DFT results

## Ag₂CuSn [P2₁/m, No. 11], (001) plane strained biaxially by +2%
PBEsol results
atomic volume: 16.9 Å^3/atom

## K₂BiNbO₆ [P4/mmm, No. 123]
PET-OMat-S (machine-learned potential) results
atomic volume: 14.4 Å^3/atom